Q: What does HSE06 on r²SCAN geometries give for GaAs (F-43m) at a substitutional Mg doping level of 6.9×10²⁰ cm⁻³ (Ga-site dopant fraction x = 3.12%) (neutral dopants in a periodic supercell, undoped r2SCAN lattice parameters, without SOC) (remark: not checked against measurements)?
A: The E_V − E_F is 0.220 eV and the distance of the Fermi level below the bottom of the conduction band is 1.519 eV.

Task: estimate the DFT (r2SCAN) result for SiC (polytype 4H, P63mc) with 3.8×10²⁰ cm⁻³ of Ga impurities at 0.781% occupancy of the Si sublattice (charge-neutral periodic doping, hexagonal site bonded to 4 carbon atoms, cell fixed to the undoped r2SCAN lattice, dopant site symmetry 3m, no spin-orbit interaction) (remark: not checked against measurements; another form is close in energy, and other methods may prefer it).
Answer: E_V − E_F 0.069 eV and distance of the Fermi level below the bottom of the conduction band 2.614 eV

Q: What does r²SCAN on r²SCAN+rVV10 geometries give for substitutionally doped 2H-MoS2 (P63/mmc, Ta on Mo, site fraction 12.5%, N_Ta = 2.3×10²¹ cm⁻³) (bulk layered material, ordered neutral dopants, lattice constants fixed at pristine r2SCAN+rVV10 values, SOC neglected) (remark: not checked against measurements)?
A: The rigid-band Fermi energy measured downward from the valence band edge of the dopant-free host at matched hole density is 0.709 eV and the density of states at the Fermi energy for a rigid-band model of the pristine host with equal hole density is 8.5e+21 per eV per cm³.

Q: What does LAK on r²SCAN geometries give for 4H-SiC (space group P6₃mc) in which Al replaces 2.08% of the Si atoms (1.0×10²¹ cm⁻³) (charge-neutral periodic doping, hexagonal site bonded to 4 carbon atoms, cell fixed to the undoped r2SCAN lattice, dopant site symmetry 3m, no spin-orbit interaction) (remark: not checked against measurements; another form is close in energy, and other methods may prefer it)?
A: The penetration of the Fermi level into the valence band of the impurity-free host with as many holes in a uniform negative background is 0.165 eV.

Task: estimate the LAK on r²SCAN geometries result for Si:Al (Fd-3m, [Al] = 9.2×10²⁰ cm⁻³, 1.85% of Si sites) (neutral dopants in a periodic supercell, undoped r2SCAN lattice parameters, without SOC) (remark: not checked against measurements).
Answer: rigid-band Fermi energy measured downward from the valence band edge of the dopant-free host at matched hole density 0.283 eV and density of states at the Fermi energy for a rigid-band model of the pristine host with equal hole density 5.2e+21 per eV per cm³

Task: estimate the TASK on r²SCAN geometries result for Zn-doped InAs (F-43m, 6.25% of In sites substituted, 1.1×10²¹ cm⁻³) (without spin-orbit coupling, r2SCAN+rVV10 cell size and shape kept as before doping, periodically spaced neutral dopants) (remark: not checked against measurements).
Answer: penetration of the Fermi level into the valence band of the impurity-free host with as many holes in a uniform negative background 0.290 eV

Q: What does LAK on r²SCAN geometries give for Al-doped SiGe (F-43m, 6.25% of Ge sites substituted, 1.5×10²¹ cm⁻³) (ordered alloy, neutral dopants in a periodic supercell, undoped r2SCAN lattice parameters, without SOC) (remark: not checked against measurements)?
A: The penetration of the Fermi level into the valence band of the impurity-free host with as many holes in a uniform negative background is 0.440 eV.

Task: estimate the DFT (r2SCAN) result for diamond-cubic Si (Fd-3m) with 3.12% of its atoms replaced by In (1.5×10²¹ cm⁻³) (neutral dopants in a periodic supercell, undoped r2SCAN lattice parameters, without SOC) (remark: not checked against measurements).
Answer: rigid-band Fermi energy measured downward from the valence band edge of the dopant-free host at matched hole density 0.396 eV and density of states at the Fermi energy for a rigid-band model of the pristine host with equal hole density 6.3e+21 per eV per cm³

Q: What does LAK on r²SCAN geometries give for heavily beryllium-doped GaN (P63mc, 2.78% of the gallium replaced, 1.2×10²¹ dopant atoms/cm³) (neutral dopants in a periodic supercell, undoped r2SCAN lattice parameters, without SOC) (remark: not checked against measurements)?
A: The rigid-band Fermi energy measured downward from the valence band edge of the dopant-free host at matched hole density is 0.159 eV and the density of states at the Fermi energy for a rigid-band model of the pristine host with equal hole density is 1.2e+22 per eV per cm³.

Task: estimate the TASK on r²SCAN+rVV10 geometries result for niobium-doped 2H-MoS2 (P63/mmc) at a doping level of 7.7×10²⁰ atoms/cm³ (4.17% Mo-site substitution) (bulk layered material, ordered neutral dopants, lattice constants fixed at pristine r2SCAN+rVV10 values, SOC neglected) (remark: not checked against measurements).
Answer: rigid-band Fermi energy measured downward from the valence band edge of the dopant-free host at matched hole density 0.400 eV and density of states at the Fermi energy for a rigid-band model of the pristine host with equal hole density 3.2e+21 per eV per cm³

Q: What does LAK on r²SCAN+rVV10 geometries give for 2H-MoS2 (P63/mmc) with P on 2.08% of the S sites (7.7×10²⁰ cm⁻³) (bulk layered crystal, periodic array of neutral dopants, at the undoped r2SCAN+rVV10 lattice, no spin-orbit coupling) (remark: not checked against measurements)?
A: The E_V − E_F is 0.360 eV and the distance of the Fermi level below the bottom of the conduction band is 1.363 eV.

Task: estimate the TASK on r²SCAN geometries result for Al-doped Si3Ge (P-4m2, 1.5×10²¹ cm⁻³, 12.5% of Ge sites substituted) (ordered alloy, neutral dopants in a periodic supercell, undoped r2SCAN lattice parameters, without SOC) (remark: not checked against measurements).
Answer: penetration of the Fermi level into the valence band of the impurity-free host with as many holes in a uniform negative background 0.478 eV